## MoF4/Mo(321) adsorption system
RPBE//rev-vdW-DF2 results
remark: the same calculation in rev-vdW-DF2 missed its lab check; some starts fell apart, so it may be short-lived
binding energy to the surface (negative if bound): -3.62 eV
E_f [reference phases: Mo(s), HF(g), H2(g)]: -3.64 eV

## (2,4-dimethylpentadienyl)(ethylcyclopentadienyl)ruthenium adsorbed on dried amorphous SiO2, with strained, exposed Si and 1.4 free OH per nm², molecular adsorption, coverage 0.69 nm⁻²
ωB97M-V//r²SCAN+rVV10 results
remark: the same calculation in r2SCAN+rVV10 missed its lab check; one small patch, and a learned potential made the glass; the surface is metastable, as it has a lower form
ΔE_ads (negative means binding): -1.10 eV

## Si2Cl6/α-Al2O3(0001) (clean surface), molecular adsorption, coverage 0.73 nm⁻²
r²SCAN+rVV10 results
remark: not checked against measurements; at best metastable, as a reacted form is lower in r2SCAN+rVV10
ΔE_ads (negative means binding): -1.01 eV

## bare m-HfO2(-111) with adsorbed TaCl5, molecular adsorption, coverage 0.76 nm⁻²
RPBE-D3//r²SCAN+rVV10 results
remark: not checked against measurements
ΔE_ads (negative means binding): -2.76 eV

## SiHMe3 adsorbed on Si(100)-(2×1), with one OH and one H on each dimer, and every OH on the same side of the row, molecular adsorption, coverage 0.85 nm⁻²
rev-vdW-DF2//r²SCAN+rVV10 results
remark: not checked against measurements
ΔE_ads (negative means binding): -0.35 eV

## atomic F adsorbed on fluorinated anatase TiO2(001), with 4.7 terminal F per nm², areal density of adsorbates: 0.78 nm⁻²
RPBE-D3//r²SCAN+rVV10 results
remark: not checked against measurements; distant slab atoms move, so it may depend on the cell's size; the real surface's reconstruction is left out
ΔE_ads (negative means binding): -1.76 eV
adsorption energy relative to ½ F2: -0.78 eV

## SiH4(ads) on NiSi(111) (Ni/Si-terminated, precovered with Cp at 1.3 × 10¹⁴ cm⁻²), simulation cell of 1.54 nm² in the surface plane
r²SCAN+rVV10//rev-vdW-DF2 results
remark: the same calculation in rev-vdW-DF2 missed its lab check on clean surfaces; an adsorbed state may be short-lived
binding energy to the surface (negative if bound): -0.25 eV

## CO2/Ir(111) adsorption system
rev-vdW-DF2 results
remark: this method missed its lab check
binding energy to the surface (negative if bound): -0.17 eV
formation energy (gas-phase references: H2O, CH4, H2): 1.81 eV

## HF adsorbed on Ru(0001) with a precoverage of 3.9 CO nm⁻², simulation cell of 1.02 nm² in the surface plane
optB88-vdW//rev-vdW-DF2 results
remark: the same calculation in rev-vdW-DF2 missed its lab check on clean surfaces
binding energy to the surface (negative if bound): -0.41 eV

## SiH3(NMe2) adsorbed on β-Si3N4(0001) with 6.0 OH and 6.0 NH per nm², molecular adsorption, coverage 0.67 nm⁻²
ωB97M-V//r²SCAN+rVV10 results
remark: not checked against measurements; the surface is metastable, as it has a lower form
ΔE_ads (negative means binding): -0.67 eV

## CH3 adsorbed on bare TiN(100), coverage 0.86 per nm², intact
vdW-DF2 results
remark: the same calculation in r2SCAN+rVV10 missed its lab check
ΔE_ads (negative means binding): -1.75 eV